tetragonal BaSbSr [P4/nmm, #129], Sb-121 Mossbauer data by r2SCAN+rVV10 -> Sb isomer shift relative to InSb 1.21 mm/s, eQV_zz(Sb) -1.14 mm/s, Vzz at the Sb nucleus 2.60 ×10²¹ V/m², asymmetry parameter of the electric field gradient at Sb 0.00
monoclinic Mo2O9SbSm [C2/c, #15], Sb-121 Mossbauer data by r²SCAN -> Sb isomer shift relative to InSb -3.77 mm/s, eQV_zz(Sb) 17.54 mm/s, Vzz at the Sb nucleus -40.0 ×10²¹ V/m², asymmetry parameter of the electric field gradient at Sb 0.04
tetragonal LaPd4Sb2 [P42/mnm, #136], Sb-121 Mossbauer data by r²SCAN -> Sb isomer shift relative to InSb 1.58 mm/s, eQV_zz(Sb) 8.08 mm/s, Vzz at the Sb nucleus -18.4 ×10²¹ V/m², asymmetry parameter of the electric field gradient at Sb 0.77
tetragonal Ag2Pd5Sb [I4/mmm, #139], Sb-121 Mossbauer data by r²SCAN -> Sb isomer shift relative to InSb 1.13 mm/s, eQV_zz(Sb) 2.01 mm/s, Vzz at the Sb nucleus -4.59 ×10²¹ V/m², asymmetry parameter of the electric field gradient at Sb 0.00